{"compound": "Na₂CuInF₇", "space_group": "#62", "method": "r2SCAN", "splitting between the top valence band and the next same-spin band [eV]": 0.00}
{"compound": "Li₂CeAcSe₄", "space_group": "#10", "method": "r²SCAN+rVV10", "splitting between the top valence band and the next same-spin band [eV]": 1.24, "absolute VBM↑–VBM↓ separation [eV]": 1.25}
{"compound": "CaMg₃₀TiO₃₂", "space_group": "#123", "method": "r²SCAN+U", "splitting between the top valence band and the next same-spin band [eV]": 0.00}
{"compound": "KEuPO₄", "space_group": "#62", "method": "r2SCAN", "splitting between the top valence band and the next same-spin band [eV]": 0.00}
{"compound": "Rb₂PaMoO₆", "space_group": "#139", "method": "r2SCAN", "splitting between the top valence band and the next same-spin band [eV]": 1.87}
{"compound": "Gd4GeO8", "space_group": "Pnma", "method": "r2SCAN", "splitting between the top valence band and the next same-spin band [eV]": 0.00}
{"compound": "Ba₄NiSbO₈", "space_group": "#65", "method": "r²SCAN+U", "splitting between the top valence band and the next same-spin band [eV]": 0.00}
{"compound": "MnTiV₄O₁₂", "space_group": "#5", "method": "r²SCAN+U", "splitting between the top valence band and the next same-spin band [eV]": 0.01}